Calculated properties

Formula & Space group & System & Theory & Remark & Result \\
\hline
AuCo$_2$Si$_4$ & R$\bar{3}$m & silver-for-gold substitution, site fraction 1/4 & HSE & doubtful: it includes the strain energy of another functional's geometry & substitutional energy 0.52 eV \\
V4InGaC2 & P-6m2 & (11-20) surface, 7.4 Å film & r²SCAN+rVV10 & - & electronic DOS in a window of about ±0.2 eV centered on the Fermi energy 0.681 states/eV per atom \\
In$_2$RuY$_6$ & P$\bar{6}$2m & neutral indium-on-ruthenium antisite, 54-atom supercell, referenced to the pure elements & r²SCAN & - & defect formation enthalpy ΔH$_f$ 0.04 eV \\
Co$_5$Cu$_2$ & R$\bar{3}$m & silver-for-copper substitution, doped with 25% silver & r²SCAN & - & electronic DOS in a window of about ±0.4 eV centered on the Fermi energy 0.702 states/eV per atom; spin polarisation near the Fermi level -62.82 %; net magnetic moment of the simulation cell (spin only) 18.16 μ_B; maximum site-projected spin moment 1.946 μ_B \\
PdSe6Br2 & P-1 & S substituting for Br, 1 in 6 & HSE06+D3(BJ) & doubtful: it includes the strain energy of another functional's geometry & substitutional energy 1.22 eV \\
AuCa$_4$N$_2$Sn & Amm2 & - & LDA & - & electronic DOS in a window of about ±0.2 eV centered on the Fermi energy 0.292 states/eV per atom \\
(10$\bar{1}$0) Bi$_2$PtSr$_6$ surface & P$\bar{6}$2m & 15.2-Å-thick slab & GGA-PBEsol & - & work function φ 2.60 eV \\
CuMnZrS4 & Imma & Te substituting for S (next to 1 Cu, 1 Mn and 2 Zr), 1 in 16 & HSE & doubtful: it includes the strain energy of another functional's geometry & substitutional energy 1.03 eV \\
CaPd12 & P6/mmm & Co substituting for Pd (10-fold site), 1 in 36 & HSE & doubtful & net magnetic moment of the simulation cell (spin only) 12.63 μ_B \\
Au3In & - & (001) film, about 10 Å thick & BEEF-vdW & doubtful & electronic DOS in a window of about ±0.2 eV centered on the Fermi energy 0.347 states/eV per atom \\
Bi$_6$CaLa & P4/mmm & - & TM & - & electronic DOS in a window of about ±0.4 eV centered on the Fermi energy 0.569 states/eV per atom \\
Pb3S2Se & P4/mmm & Sb substituting for Pb (next to 5 S and 1 Se), 1 in 12 & GGA-PBEsol & doubtful & substitutional energy 1.01 eV \\
Ca2ZnO3 & Immm & neutral Ca-on-Zn antisite, 30-atom cell & DSH & - & calculated max. energy gap near E$_F$ 6.045 eV; calculated HOMO-LUMO gap 6.045 eV \\
LuAlNb2O8 & P1 & Hf substituting for Nb (6-fold site), 1 in 6 & N12 & - & net magnetic moment of the simulation cell (spin only) 1.001 μ_B; maximum site-projected spin moment 0.638 μ_B \\
ordered CdSe$_{0.625}$Te$_{0.375}$ & Pm & phosphorus-for-selenium substitution (site 1 of 5), site fraction 1/10 & LDA & doubtful: it includes the strain energy of another functional's geometry & substitutional energy 1.81 eV \\
NiSi$_3$Zr$_2$ & Fmmm & titanium-for-zirconium substitution (next to 2 Ni and 10 Si), site fraction 1/8 & HSE12s+SOC & - & electronic DOS in a window of about ±0.4 eV centered on the Fermi energy 0.225 states/eV per atom \\
FePd2Cu & - & (100) film, about 8 Å thick ({110} on the underlying tetragonal axes), with Ag for the outermost Cu & HSE & doubtful: the cells may be in different spin or electronic states, so their differences needn't come from the stated change & electronic DOS in a window of about ±0.2 eV centered on the Fermi energy 0.192 states/eV per atom; spin polarisation near the Fermi level 10.24 %; maximum site-projected spin moment 3.650 μ_B \\
Zr2ZnSi & Amm2 & (010) surface, 5.7 Å film & HSE & - & electronic DOS in a window of about ±0.2 eV centered on the Fermi energy 0.684 states/eV per atom \\
(100) AuCs$_2$H$_5$ surface & I4mm & 15.5-Å-thick slab & r²SCAN & - & CBM depth below vacuum 1.60 eV \\
Sc5PtNi4 & P4/mmm & neutral Pt-on-Sc antisite (site 2 of 3), 40-atom cell, from the pure elements & r²SCAN+SOC & doubtful: it includes the strain energy of another functional's geometry & defect formation enthalpy ΔH$_f$ -0.03 eV \\
Al$_3$LaPt$_2$ & P6/mmm & - & r²SCAN & - & a-axis lattice constant 5.541 angstrom; lattice constant c 4.192 angstrom \\
Ta5Mo4Ni & P4/mmm & (110) surface, 9.0 Å film & r²SCAN & - & average nearest-neighbor distance 2.662 angstrom; slab thickness between the outermost nuclei 6.816 angstrom; minimum nearest-neighbour distance 2.516 angstrom \\
K$_2$O$_6$SnTi & P4mm & manganese-for-titanium substitution, site fraction 1/4 & r²SCAN & doubtful & electronic DOS in a window of about ±0.4 eV centered on the Fermi energy 0.389 states/eV per atom; spin polarisation near the Fermi level -68.99 %; net magnetic moment of the simulation cell (spin only) 7 μ_B; maximum site-projected spin moment 0.707 μ_B \\
Hf$_3$Te$_8$V & R$\bar{3}$m & 2D sheet, 2 layers thick & GAM & doubtful & maximum site-projected spin moment 1.935 μ_B \\